{"compound": "amorphous porous organosilicate (SiCOH) with a 2:3 molar ratio of methyl groups to silicon (Si27C18O45H54 structural model)", "system": "one HF molecule, at the bottleneck of one simulation cell, centered 2.59 Å from the nearest atom of the unperturbed glass, shortest guest–host contact H···O 2.27 Å", "method": "r2SCAN+rVV10", "remark": "not checked against measurements; the glass is a bond-switching model; a lower path may be missing", "overall permeation barrier along the optimal minimum-energy path (MEP) through the glass, referenced to the isolated gas species [eV]": -0.24, "diffusion activation energy ED (maximum along the most favourable pathway through the glass, measured from the most stable site) [eV]": 0.28, "ΔE_ZPE for the barrier to permeation [eV]": 0.04}